According to DFT (r2SCAN), the (0001) surface plane of C36 Ni$_2$Mg has a surface energy of 1.88 J/m².
According to DFT (r2SCAN), the (112) surface of CeRh2As2 (P4/nmm) has a surface energy of 0.89 J/m².
According to DFT (r2SCAN), the (10-1) surface plane of double perovskite BiLaSr$_2$O$_6$ has a surface energy of 0.98 J/m².
According to DFT-PBEsol, the (001) surface of HfMoGe (Pnma) has a surface energy of 2.37 J/m².
According to DFT (r2SCAN), the (110) surface plane of titanium antimonide TiSb$_2$ (I4/mcm) has a surface energy of 0.96 J/m².
At the r2SCAN+D4 level, the (001) surface plane of niobium tungsten sulfide NbWS$_4$ (Pm) shows a surface energy of 0.18 J/m².
According to DFT (r2SCAN), the (20-21) surface plane of intermetallic TiV$_8$W$_3$ (P3m1) has a surface energy of 3.13 J/m².
At the DFT (r2SCAN) level, the (010) surface plane of intermetallic Sr$_2$Ni$_9$Zn (Cmmm) shows a surface energy of 1.35 J/m².
According to DFT (r2SCAN), the (332) surface of Th2Al (I4/mcm) has a surface energy of 1.26 J/m².
According to r2SCAN+rVV10, the (211) surface plane of A15 SnNb$_3$ (Pm-3n) has a surface energy of 2.25 J/m².
According to r2SCAN+rVV10, the (20-21) surface plane of intermetallic WOs$_3$ (P6$_3$/mmc) has a surface energy of 3.98 J/m².
According to DFT (r2SCAN), the (211) surface plane of terbium magnesium germanide Tb$_2$MgGe$_2$ (P4/mbm) has a surface energy of 1.27 J/m².
According to DFT (r2SCAN), the (31-3) surface plane of silver cadmium indium sulfide AgCd$_2$InS$_4$ (Cm) has a surface energy of 0.44 J/m².
At the DFT (r2SCAN) level, the (110) surface plane of magnesium cadmium zinc sulfide Mg$_2$CdZnS$_4$ (I-42m) shows a surface energy of 0.59 J/m².
According to DFT (r2SCAN), the (001) surface of Ni3RhSi4 (Pm) (no spin) has a surface energy of 1.95 J/m².
According to DFT-PBEsol, the (111) surface plane of palladium telluride Pd$_7$Te (Fm-3m) has a surface energy of 1.30 J/m².